Q: What does LAK on r2SCAN geometries give for an O atom (bonded to 2 Ga and 1 Zn at 1.84 to 1.95 Å) in amorphous InGaZnO4 cooled from the melt at 270 K/ps (defect-free, melt-quenched sample 3) (remark: such values missed their lab check; a learned potential made the glass)?
A: The quadrupole coupling C_Q of ¹⁷O is 3.92 MHz.